- platinum dibismuthide (PtBi₂) [P31m]: r2SCAN+rVV10 strain ε of the layer when freed from the bulk -1.1 %, center-to-center distance between adjacent layers in the bulk 6.21 Å, distance of closest approach between atoms of different layers 3.52 Å
- NH₄ScAs₂O₇ [P2₁/c], Si_As, site 4e at 0.13 0.59 0.83: r2SCAN with HSE06 band edges (remark: The perfect crystal gains by a distortion that a defect or a carrier set off in another calculation, so it is probably unstable at 0 K, and these numbers are for the undistorted form) zero-phonon line for electron capture in charge state 0 4.32 eV, relaxation energy for electron capture in charge state 0 1.26 eV, mean phonon energy of the q → q − 1 electron-capture transition with q = 0 77 meV, classical electron capture barrier ΔE_b (initial charge 0) 1.85 eV, emission maximum assuming radiative electron capture by a center of charge 0 3.05 eV, emission FWHM at 300 K for electron capture in charge state 0 0.77 eV